Computed values

Formula & Symmetry & Method & Remark & Energy of mixing ΔE_mix (reference states: TiSnSSe3 and ZrSnSSe3, both in space group P3m1) [meV/atom] \\
\hline
ZrTiSn2S2Se6 & Cm & optB88-vdW & doubtful: the cell and its end members may not have kept one structure & 2.172 \\